Crystal & Symmetry & System & Method & Remark & Result \\
\hline
monoclinic ScVO$_8$Se$_2$ & #14 & O$_{\mathrm{i}}$ & r²SCAN with HSE06 band edges & further charges may be stable & trap level E$_t$ − E$_v$ (0/2−) 2.86 eV; trap depth E$_c$ − E$_t$ (0/2−) 1.10 eV \\
cubic RhBiSe & #198 & F$_{\mathrm{Se}}$ & HSE06 & further charges may be stable & trap level E$_t$ − E$_v$ (+/0) 0.68 eV; trap depth E$_c$ − E$_t$ (+/0) 0.02 eV \\
La3MgAlS7 & P63 & S vacancy, site 6c at 0.1 0.58 0.27 & DD-RSH-CAM & - & trap level E$_t$ − E$_v$ (2+/0) 2.50 eV; trap depth E$_c$ − E$_t$ (2+/0) 1.25 eV; trap level E$_t$ − E$_v$ (0/−) 3.59 eV; trap depth E$_c$ − E$_t$ (0/−) 0.16 eV \\
La2Si2O7 & P1 & interstitial La & HSE06 & - & trap level E$_t$ − E$_v$ (3+/2+) 4.59 eV; trap depth E$_c$ − E$_t$ (3+/2+) 1.57 eV \\
beta-Ga2O3 & C2/m & F on O's site next to Si on Ga's site & r2SCAN & F_O–Si_Ga(0) has rearranged away from the named sites; at or just beyond a band edge in HSE06 & trap level E$_t$ − E$_v$ (2+/0) 3.45 eV \\
monoclinic HfO2 & P21/c & Ca on Hf's site next to Ti on Hf's site & HSE06 & the host may rearrange around Ca_Hf–Ti_Hf(+1); the host may rearrange around Ca_Hf–Ti_Hf(0) & trap level E$_t$ − E$_v$ (+/0) 0.39 eV; trap depth E$_c$ − E$_t$ (+/0) 5.29 eV \\
monoclinic GaCuOS & #14 & Ga$_{\mathrm{Cu}}$ & HSE06 & further charges may be stable & trap level E$_t$ − E$_v$ (2+/0) 0.54 eV; trap depth E$_c$ − E$_t$ (2+/0) 0.79 eV \\
diamond cubic Si & Fd-3m & Al on Si's site next to interstitial Fe & r2SCAN & - & trap level E$_t$ − E$_v$ (+/0) -0.04 eV \\
enstatite (MgSiO$_3$) & - & H$_{\mathrm{i}}$ & HSE06 & - & trap level E$_t$ − E$_v$ (+/−) 4.57 eV; trap depth E$_c$ − E$_t$ (+/−) 2.20 eV \\
HfS2 & P63/mmc & interstitial H & r²SCAN+rVV10 with HSE06 band edges & - & trap level E$_t$ − E$_v$ (+/0) 1.85 eV; trap depth E$_c$ − E$_t$ (+/0) 0.03 eV; trap level E$_t$ − E$_v$ (0/−) 1.87 eV; trap depth E$_c$ − E$_t$ (0/−) 0.00 eV \\
monoclinic Zn$_2$As$_2$O$_7$ & #15 & Li$_{\mathrm{Zn}}$, site 8f at 0.18 0.31 0.71 & HSE06 & further charges may be stable & trap level E$_t$ − E$_v$ (+/0) 0.37 eV; trap depth E$_c$ − E$_t$ (+/0) 3.82 eV; trap level E$_t$ − E$_v$ (0/−) 0.70 eV; trap depth E$_c$ − E$_t$ (0/−) 3.50 eV \\
tetragonal Ga$_2$SiSe & #122 & N$_{\mathrm{Si}}$ & DD-RSH-CAM & - & trap level E$_t$ − E$_v$ (+/0) 1.36 eV; trap depth E$_c$ − E$_t$ (+/0) 0.46 eV; trap level E$_t$ − E$_v$ (0/−) 1.40 eV; trap depth E$_c$ − E$_t$ (0/−) 0.43 eV \\
cubic Y$_2$O$_3$ & - & (H$_{\mathrm{i}}$–V$_{\mathrm{Y}}$) defect complex & HSE06 & - & trap level E$_t$ − E$_v$ (2−/4−) 4.92 eV; trap depth E$_c$ − E$_t$ (2−/4−) 0.74 eV \\
monoclinic Ga$_2$S$_3$ & - & Mg$_{\mathrm{Ga}}$, site 4a at 0 0.07 0 & r²SCAN with HSE06 band edges & further charges may be stable & trap level E$_t$ − E$_v$ (0/−) 0.86 eV; trap depth E$_c$ − E$_t$ (0/−) 2.08 eV \\
tetragonal TiMg$_3$SrN$_4$ & #88 & Li$_{\mathrm{Mg}}$, site 16f at 0.02 0.41 0.56 & r²SCAN with HSE06 band edges & further charges may be stable & trap level E$_t$ − E$_v$ (0/−) 0.52 eV; trap depth E$_c$ − E$_t$ (0/−) 3.08 eV \\
monoclinic ZrO2 & P21/c & La on Zr's site next to Ta on Zr's site & PBE0 & - & trap level E$_t$ − E$_v$ (+/0) 0.96 eV; trap level E$_t$ − E$_v$ (0/−) 5.12 eV \\
zincblende BN & - & (Mg$_{\mathrm{B}}$–C$_{\mathrm{B}}$) defect complex & r2SCAN & - & trap level E$_t$ − E$_v$ (+/0) -0.10 eV; trap level E$_t$ − E$_v$ (0/2−) 4.89 eV \\
HP2-SiS$_2$ & #14 & Al$_{\mathrm{Si}}$, site 4e at 0.37 0.13 0.0 & DD-RSH-CAM & - & trap level E$_t$ − E$_v$ (+/0) 0.56 eV; trap depth E$_c$ − E$_t$ (+/0) 4.13 eV; trap level E$_t$ − E$_v$ (0/−) 1.16 eV; trap depth E$_c$ − E$_t$ (0/−) 3.53 eV \\
tetragonal Zn$_2$TeSe & #115 & Te$_{\mathrm{Zn}}$ & DD-RSH-CAM & further charges may be stable & trap level E$_t$ − E$_v$ (2+/+) 0.35 eV; trap depth E$_c$ − E$_t$ (2+/+) 2.09 eV; trap level E$_t$ − E$_v$ (+/0) 0.76 eV; trap depth E$_c$ − E$_t$ (+/0) 1.67 eV; trap level E$_t$ − E$_v$ (0/2−) 1.83 eV; trap depth E$_c$ − E$_t$ (0/2−) 0.60 eV \\
monoclinic Ga$_2$Cu$_2$TeS$_3$ & #5 & Si$_{\mathrm{Ga}}$ & r²SCAN with HSE06 band edges & further charges may be stable & trap level E$_t$ − E$_v$ (+/−) 1.61 eV; trap depth E$_c$ − E$_t$ (+/−) 0.16 eV \\
orthorhombic BaSO$_4$ & #62 & K$_{\mathrm{Ba}}$ & r²SCAN with HSE06 band edges & further charges may be stable & trap level E$_t$ − E$_v$ (0/−) 1.54 eV; trap depth E$_c$ − E$_t$ (0/−) 6.58 eV \\
MgSn2O3 & Pnma & interstitial Mg & r²SCAN with HSE06 band edges & further charges may be stable & trap level E$_t$ − E$_v$ (2+/0) 1.05 eV; trap depth E$_c$ − E$_t$ (2+/0) 0.57 eV \\
trigonal Cu$_2$Mg$_2$Sr$_3$As$_4$ & #164 & Li$_{\mathrm{Sr}}$, site 2c at 0 0 0.27 & r²SCAN with HSE06 band edges & - & trap level E$_t$ − E$_v$ (0/−) 0.02 eV; trap depth E$_c$ − E$_t$ (0/−) 0.98 eV \\
BaCaMgSbP & Cmc21 & C on Sb's site & HSE06 & - & trap level E$_t$ − E$_v$ (2+/+) 0.18 eV; trap depth E$_c$ − E$_t$ (2+/+) 1.12 eV; trap level E$_t$ − E$_v$ (+/0) 0.19 eV; trap depth E$_c$ − E$_t$ (+/0) 1.11 eV; trap level E$_t$ − E$_v$ (0/−) 0.80 eV; trap depth E$_c$ − E$_t$ (0/−) 0.49 eV \\
zircon-type ZrSiO$_4$ & - & (H$_{\mathrm{i}}$–H$_{\mathrm{i}}$) defect complex & HSE06 & - & trap level E$_t$ − E$_v$ (2+/0) 3.86 eV; trap depth E$_c$ − E$_t$ (2+/0) 2.60 eV; trap level E$_t$ − E$_v$ (0/2−) 5.59 eV; trap depth E$_c$ − E$_t$ (0/2−) 0.86 eV \\
monoclinic Zn$_2$CdTe$_3$ & #9 & N$_{\mathrm{Te}}$, site 4a at 0.11 0.42 0.37 & HSE06 & - & trap level E$_t$ − E$_v$ (0/−) 0.06 eV; trap depth E$_c$ − E$_t$ (0/−) 1.96 eV \\
orthorhombic Li$_2$Mg$_2$S$_3$O$_{12}$ & #60 & V$_{\mathrm{Mg}}$ & r²SCAN with HSE06 band edges & - & trap level E$_t$ − E$_v$ (−/2−) 3.17 eV; trap depth E$_c$ − E$_t$ (−/2−) 4.59 eV \\
tetragonal TlLiS & #129 & S$_{\mathrm{Tl}}$ & HSE06 & - & trap level E$_t$ − E$_v$ (+/−) 0.63 eV; trap depth E$_c$ − E$_t$ (+/−) 0.87 eV \\
AgSnO₅P & C2/c & C_O defect, 8f site, fractional coordinates 0.18, 0.42, 0.9 & HSE06 & - & trap level E$_t$ − E$_v$ (2+/+) 0.52 eV; trap depth E$_c$ − E$_t$ (2+/+) 2.68 eV; trap level E$_t$ − E$_v$ (+/0) 0.54 eV; trap depth E$_c$ − E$_t$ (+/0) 2.65 eV; trap level E$_t$ − E$_v$ (0/−) 1.95 eV; trap depth E$_c$ − E$_t$ (0/−) 1.24 eV \\
hexagonal CaSrP$_2$ & #189 & O$_{\mathrm{P}}$, site 2e at 0 0 0.19 & HSE06 & - & trap level E$_t$ − E$_v$ (0/−) 0.06 eV; trap depth E$_c$ − E$_t$ (0/−) 1.07 eV \\
wurtzite-stannite ZnCu$_2$SiS$_4$ & - & V$_{\mathrm{Si}}$ & HSE06 & further charges may be stable & trap level E$_t$ − E$_v$ (2−/3−) 1.77 eV; trap depth E$_c$ − E$_t$ (2−/3−) 0.89 eV; trap level E$_t$ − E$_v$ (3−/4−) 2.26 eV; trap depth E$_c$ − E$_t$ (3−/4−) 0.41 eV \\
orthorhombic YBO$_2$Se & #36 & Cr$_{\mathrm{Y}}$ & r²SCAN with HSE06 band edges & further charges may be stable & trap level E$_t$ − E$_v$ (0/−) 1.72 eV; trap depth E$_c$ − E$_t$ (0/−) 1.56 eV; trap level E$_t$ − E$_v$ (−/2−) 3.21 eV; trap depth E$_c$ − E$_t$ (−/2−) 0.07 eV \\